DFT results

AlAsO<sub>4</sub> (No. 152) | DFT-r2SCAN | mass density: 3.34 g cm⁻³ | formation energy with respect to competing phases: -91 meV/atom | E<sub>coh</sub> per atom: 5.15 eV per atom; vs experiment: density = 3.25 g/cm³ (trigonal, 298 K)